First-principles data

| formula | system | method | remark | core-level Al 2p3/2 binding energy (from the vacuum level of the adsorbate-free surface, calibrated to one measured line) [eV] |
|---|---|---|---|---|
| clean (10-10)-oriented AlN surface | surface Al atom (bonded to 3 N, and to F of the adsorbate; 0.8 Å below the adsorbate-free surface's top heavy atom; one of 3 alike) beside reacted F2 (split into 2 × F (on Al)), adsorbed at an areal density of 1.08/nm² | PBEsol ΔSCF on r2SCAN+rVV10 geometries | its lab check passed, but had no case like this; its calibration, in a metal, may not carry over; other products may be lower | 78.10 |
| hydroxylated α-Al2O3(1-102) (4.1 terminal OH/nm², 4.1 bridging OH/nm²) | surface Al atom (bonded to 5 O, and to Cl of the adsorbate; 1.6 Å below the adsorbate-free surface's top heavy atom) beside reacted SiMe3Cl (split into C3H9Si (on O) and Cl (on Al)), adsorbed at an areal density of 0.82/nm² | PBEsol ΔSCF on r2SCAN+rVV10 geometries | its lab check passed, but had no case like this; its calibration, in a metal, may not carry over; other products may be lower | 78.91 |